First-principles data

Calculations on monoclinic Nb₂Sb₃S₄ (P2₁/m, No. 11) with r²SCAN+D4 yield a mass density of 5.42 g/cc, an E_compound − E_competing phases of 43 meV per atom and a DOS(E_F) of 0.29 per eV per atom.

With DFT (PBEsol), we obtain for rhombohedral Cd₈V₁₆C₁₁ (R-3m, No. 166) a mass density of 7.29 g/cc, an E_compound − E_competing phases of 27 meV per atom and a DOS(E_F) of 0.51 per eV per atom.

Calculations on PtGe3O8 (P-421m) with DFT (PBEsol) yield a mass density of 7.65 g/cc and an E_compound − E_competing phases of 4 meV per atom.

Calculations on orthorhombic CuPt₅RuNi₅ (Pmmm, No. 47) with r2SCAN meta-GGA yield a mass density of 15.13 g/cc, an E_compound − E_competing phases of 50 meV per atom, a cohesive energy E_c of 5.23 eV per atom and a DOS(E_F) of 0.86 per eV per atom.

With r2SCAN meta-GGA, we obtain for rhombohedral Np₆AlO₁₂ (R-3, No. 148) a mass density of 10.15 g/cc, an E_compound − E_competing phases of 93 meV per atom, a cohesive energy E_c of 6.83 eV per atom and a DOS(E_F) of 0.23 per eV per atom.

With r²SCAN+rVV10, we obtain for tetragonal AlMgBaLiSiN₄ (P4₂, No. 77) a mass density of 4.29 g/cc, an E_compound − E_competing phases of 139 meV per atom and a cohesive energy E_c of 4.87 eV per atom.

With r²SCAN+rVV10, we obtain for tetragonal NbAu₂AgTe₄ (P-42m, No. 111) a mass density of 7.53 g/cc, an E_compound − E_competing phases of 19 meV per atom and a cohesive energy E_c of 3.69 eV per atom.

With r²SCAN+rVV10, we obtain for Li3CuO3 (P42/mnm) a mass density of 3.25 g/cc, an E_compound − E_competing phases of 302 meV per atom and a cohesive energy E_c of 3.85 eV per atom. Experimentally, it has a density of 3.17 g/cm³ (Li3AuO3 type, powder).

Calculations on tetragonal HgCuPd₆RhRuSc₁₀ (P4mm, No. 99) with r2SCAN meta-GGA yield a mass density of 7.26 g/cc, an E_compound − E_competing phases of 5 meV per atom, a cohesive energy E_c of 4.85 eV per atom and a DOS(E_F) of 0.53 per eV per atom.

Calculations on K4Be3O5 (C2/c) with r2SCAN meta-GGA yield a mass density of 2.49 g/cc, an E_compound − E_competing phases of -24 meV per atom and a cohesive energy E_c of 4.62 eV per atom.

Calculations on hexagonal ReMo₄TaS₁₂ (P-6, No. 174) with r²SCAN+rVV10 yield a mass density of 5.76 g/cc, an E_compound − E_competing phases of -16 meV per atom and a cohesive energy E_c of 5.26 eV per atom.

With r²SCAN+rVV10, we obtain for monoclinic BiIr₂Sb₅ (C2/m, No. 12) a mass density of 9.74 g/cc, an E_compound − E_competing phases of 34 meV per atom and a cohesive energy E_c of 4.29 eV per atom.

With r2SCAN meta-GGA, we obtain for monoclinic Au₂Mn₃MgTe₁₂ (P2₁, No. 4) a mass density of 6.92 g/cc, an E_compound − E_competing phases of 55 meV per atom, a cohesive energy E_c of 2.82 eV per atom and a DOS(E_F) of 0.29 per eV per atom.

Calculations on trigonal Nb₂CSe₂ (P-3c1, No. 165) with r²SCAN+rVV10 yield a mass density of 6.61 g/cc, an E_compound − E_competing phases of 16 meV per atom, a cohesive energy E_c of 6.25 eV per atom and a DOS(E_F) of 0.20 per eV per atom.

Calculations on rhombohedral AcLaP₂ (R-3m, No. 166) with r2SCAN meta-GGA yield a mass density of 5.99 g/cc, an E_compound − E_competing phases of 8 meV per atom and a cohesive energy E_c of 5.34 eV per atom.

With r2SCAN meta-GGA, we obtain for cubic Mn₄AgSe₈ (F-43m, No. 216) a mass density of 5.47 g/cc, an E_compound − E_competing phases of 15 meV per atom, a cohesive energy E_c of 3.39 eV per atom and a DOS(E_F) of 0.40 per eV per atom.

With DFT (PBEsol), we obtain for hexagonal LaC₆ (P6₃/mmc, No. 194) a mass density of 4.58 g/cc, an E_compound − E_competing phases of -26 meV per atom and a DOS(E_F) of 0.22 per eV per atom.

With r²SCAN+rVV10, we obtain for orthorhombic TlZr₄Hf₄Si₈Sb₄Te₄ (Cmmm, No. 65) a mass density of 7.47 g/cc, an E_compound − E_competing phases of 24 meV per atom, a cohesive energy E_c of 5.21 eV per atom and a DOS(E_F) of 0.21 per eV per atom.

Calculations on tetragonal ZnTeO₄ (P4/m, No. 83) with r2SCAN meta-GGA yield a mass density of 5.08 g/cc and a cohesive energy E_c of 3.69 eV per atom.

Calculations on rhombohedral In₆Cu₇AcO₁₄ (R-3, No. 148) with r²SCANh yield a mass density of 6.56 g/cc and an E_compound − E_competing phases of 52 meV per atom.

Calculations on GeW19O60 (P1) with r²SCAN+U yield a mass density of 7.06 g/cc and an E_compound − E_competing phases of 38 meV per atom.

Calculations on TaNbSnC (P-3m1) (no spin) with r2SCAN meta-GGA yield a mass density of 9.95 g/cc, a cohesive energy E_c of 6.70 eV per atom and a DOS(E_F) of 0.36 per eV per atom.

Calculations on cubic AlMn₃V₄ (Im-3m, No. 229) with r2SCAN meta-GGA yield a mass density of 5.97 g/cc, an E_compound − E_competing phases of 97 meV per atom, a cohesive energy E_c of 4.17 eV per atom and a DOS(E_F) of 0.87 per eV per atom.

Calculations on monoclinic PtIr (C2/m, No. 12) with revTPSS yield a mass density of 22.18 g/cc and a DOS(E_F) of 1.07 per eV per atom.

Calculations on monoclinic Ti₃CO (C2/c, No. 15) with r2SCAN meta-GGA yield a mass density of 4.89 g/cc, an E_compound − E_competing phases of 70 meV per atom, a cohesive energy E_c of 6.47 eV per atom and a DOS(E_F) of 0.59 per eV per atom.

Calculations on rock-salt strontium selenide (Fm-3m, No. 225) (no spin) with r2SCAN meta-GGA yield a mass density of 4.48 g/cc and a cohesive energy E_c of 4.54 eV per atom. Experiment gives SrSe (Fm-3m) a density of 4.54 g/cm³ and a cohesive energy of 776 kJ/mol (heats of formation).

With r²SCANh, we obtain for triclinic Ca₁₅Ge₈SiO₃₂ (P1, No. 1) a mass density of 3.56 g/cc and an E_compound − E_competing phases of 32 meV per atom.

With r2SCAN meta-GGA, we obtain for rhombohedral ordered NiGe₀.₅Si₁.₅ (R-3m, No. 166) a mass density of 5.58 g/cc, an E_compound − E_competing phases of 53 meV per atom, a cohesive energy E_c of 4.80 eV per atom and a DOS(E_F) of 0.26 per eV per atom.

Calculations on triclinic ordered SbTe₀.₅Se₁.₅ (P1, No. 1) with r²SCAN+rVV10 yield a mass density of 5.31 g/cc, an E_compound − E_competing phases of 59 meV per atom and a cohesive energy E_c of 2.86 eV per atom.

Calculations on triclinic FeKGe₂SiO₈ (P-1, No. 2) with r²SCAN+U yield a mass density of 3.26 g/cc and an E_compound − E_competing phases of 31 meV per atom.

With r²SCAN+U+rVV10, we obtain for orthorhombic gallium vanadate (GaVO₄) (Cmcm, No. 63) a mass density of 4.52 g/cc and an E_compound − E_competing phases of -15 meV per atom.

With r²SCAN+rVV10, we obtain for orthorhombic GaNaTe₂ (Fdd2, No. 43) (no spin) a mass density of 4.62 g/cc and a cohesive energy E_c of 2.98 eV per atom.